Simulation summary

With DFT-r2SCAN, we obtain for a Cl_i center in Hf4CO (space group P21/c, No. 14) a ΔM_tot of the cell on adding one Cl atom of 0.00 μ_B. With DFT-r2SCAN, we obtain for a Cl_i center in HfNb3C4 (space group Pm-3m, No. 221) a ΔM_tot of the cell on adding one Cl atom of 0.00 μ_B.